DFT results

[r2SCAN-D4//ωB97X-D3(BJ)] gas-phase electron-impact dissociative ionization SiF3O + e⁻ → F⁺ + SiOF2 + 2e⁻ (remark: not checked against measurements): thermochemical onset at 0 K = 21.82 eV
[ωB97M-V//ωB97X-D3(BJ)] gas-phase dissociative ionization e⁻ + TaCl3(NEtMe) → TaCl2(NEtMe) + Cl⁺ + 2 e⁻ (remark: not checked against measurements; a ground state's spin is unsure; spin-contaminated): thermochemical onset at 0 K = 17.59 eV
[CCSD(T)//ωB97X-D3(BJ)] gas-phase negative ion formation via e⁻ + PtOCl → PtCl⁻ + O (remark: not checked against measurements; some of this molecule's thresholds have a large triples correction; a ground state's spin is unsure): thermochemical onset at 0 K = 1.66 eV
[ωB97M-V//ωB97X-D3(BJ)] MgBr2⁻ + MgBr2 product channel of electron attachment to [MgBr2]2 in the gas phase (remark: not checked against measurements): thermochemical onset at 0 K = 0.54 eV
[ωB97M-V//ωB97X-D3(BJ)] the gas-phase ion-pair formation e⁻ + Cu(acac)(SMe2) → Cu(SMe2)⁺ + acac⁻ + e⁻, acac: acetylacetonato (remark: not checked against measurements): thermochemical onset at 0 K = 6.99 eV
[r2SCAN-D4//ωB97X-D3(BJ)] MoHF4⁺ (rearranged) + H + 2e⁻ channel in the electron ionization of gas-phase MoH2F4 (remark: not checked against measurements; lacks the spin-orbit correction): thermochemical onset at 0 K = 11.30 eV
[B2GP-PLYP-D3(BJ)//ωB97X-D3(BJ)] gas-phase dissociative ionization e⁻ + SiEtCl2 → SiEtCl + Cl⁺ + 2 e⁻ (remark: not checked against measurements): thermochemical onset at 0 K = 16.29 eV
[PBE0-D3(BJ)//ωB97X-D3(BJ)] loss of F⁻ from SnOF on gas-phase electron attachment to leave neutral SnO (remark: not checked against measurements): thermochemical onset at 0 K = -0.14 eV
[CCSD(T)//ωB97X-D3(BJ)] gas-phase dissociative ionization e⁻ + V(OMe)2 → V(OMe)⁺ + OCH3 + 2 e⁻ (remark: not checked against measurements): thermochemical onset at 0 K = 11.46 eV
[ωB97M-V//ωB97X-D3(BJ)] the gas-phase dissociative ionization e⁻ + ZrCl3(NSi2H6) → ZrCl3⁺ + NSi2H6 + 2 e⁻ (remark: not checked against measurements): thermochemical onset at 0 K = 12.48 eV
[r2SCAN-D4//ωB97X-D3(BJ)] gas-phase electron-impact dissociative ionization AlCl2(NH2) + e⁻ → Cl⁺ + AlCl(NH2) + 2e⁻ (remark: not checked against measurements): thermochemical onset at 0 K = 18.03 eV
[B2GP-PLYP-D3(BJ)//ωB97X-D3(BJ)] gas-phase dissociative electron attachment e⁻ + Te(NHMe)2 → Te(NHMe)⁻ + NHMe (remark: not checked against measurements): thermochemical onset at 0 K = 0.50 eV
[ωB97M-V//ωB97X-D3(BJ)] gas-phase dissociative ionization e⁻ + Zr(OMe) → Zr + OCH3⁺ (rearranged) + 2 e⁻ (remark: not checked against measurements; an atom's spin-orbit lowering may be too small): thermochemical onset at 0 K = 11.91 eV
[CCSD(T)//ωB97X-D3(BJ)] gas-phase electron-impact dissociative ionization HfF2Cl2 + e⁻ → F⁺ + HfFCl2 + 2e⁻ (remark: not checked against measurements): thermochemical onset at 0 K = 24.22 eV
[PBE0-D3(BJ)//ωB97X-D3(BJ)] the gas-phase ion-pair formation e⁻ + PtCl2 → PtCl⁺ + Cl⁻ + e⁻ (remark: not checked against measurements): thermochemical onset at 0 K = 9.60 eV
[PBE0-D3(BJ)//ωB97X-D3(BJ)] the gas-phase dissociative ionization e⁻ + SiH3(CH2SiMe3) → SiH3⁺ + CH2SiMe3 + 2 e⁻ (remark: not checked against measurements): thermochemical onset at 0 K = 11.85 eV
[PBE0-D3(BJ)//ωB97X-D3(BJ)] gas-phase dissociative ionization e⁻ + MoCl4(NCMe) → MoCl3(NCMe)⁺ + Cl + 2 e⁻, NCMe: acetonitrile (remark: not checked against measurements): thermochemical onset at 0 K = 10.30 eV
[r2SCAN-D4//ωB97X-D3(BJ)] F⁻ + CF2CFCF⁺ ion-pair channel of gas-phase CF2CFCF2 under electron impact, parent molecule: pentafluoroallyl radical (remark: not checked against measurements): thermochemical onset at 0 K = 10.01 eV
[PBE0-D3(BJ)//ωB97X-D3(BJ)] the gas-phase dissociative electron attachment e⁻ + MoCl5(NHMe) → MoCl4(NHMe) + Cl⁻ (remark: not checked against measurements): thermochemical onset at 0 K = -2.23 eV
[B2GP-PLYP-D3(BJ)//ωB97X-D3(BJ)] Cl⁻ + SeCl2⁺ ion-pair channel of gas-phase SeCl3 under electron impact (remark: not checked against measurements): thermochemical onset at 0 K = 6.75 eV
[CCSD(T)//ωB97X-D3(BJ)] gas-phase dissociative ionization e⁻ + tBuNHNH2 → NHtBu⁺ (rearranged) + NH2 + 2 e⁻, parent molecule: tert-butylhydrazine: thermochemical onset at 0 K = 7.71 eV
[r2SCAN-D4//ωB97X-D3(BJ)] gas-phase dissociative ionization e⁻ + Te(SiMe3)Cl → Te(SiMe3) + Cl⁺ + 2 e⁻ (remark: not checked against measurements): thermochemical onset at 0 K = 15.62 eV
[r2SCAN-D4//ωB97X-D3(BJ)] gas-phase electron-impact dissociative ionization SiH(NH2)2 + e⁻ → H⁺ + Si(NH2)2 + 2e⁻ (remark: not checked against measurements): thermochemical onset at 0 K = 15.51 eV
[ωB97M-V//ωB97X-D3(BJ)] gas-phase dissociative electron attachment e⁻ + Si(NMe2)2(OEt) → Si(NMe2)2 + OEt⁻ (remark: not checked against measurements): thermochemical onset at 0 K = 1.18 eV